First-principles data

Calculations on a Zn atom (bonded to 4 O at 1.89 to 2.09 Å) in amorphous In-Ga-Zn oxide (In:Ga:Zn = 1:3:6) (defect-free, quenched sample 7) with r2SCAN with semicore states (remark: such values missed their lab check; a learned potential made the glass; the sign means little, as η is near 1) yield a ⁶⁷Zn quadrupole coupling C_Q (eQV_zz/h) of -26.2 MHz.

Calculations on a shorted capacitor of polar (Pca21) Hf0.5Zr0.5O2 (111) between Rh(111) electrodes (6 cation planes thick, ordered alloy, fcc Rh strained to fit the film, abrupt single-domain model, polarization counted from cubic fluorite, with 1/2 O added for each outermost cation at its top interface, at the bottom electrode) with r2SCAN+rVV10 (remark: this method missed its lab check; includes any change in the interface's bonding) yield a change in electron Schottky barrier height on polarization reversal (P away from minus toward the electrode) of -0.02 eV and an effective screening length of the electrodes of -0.003 angstrom.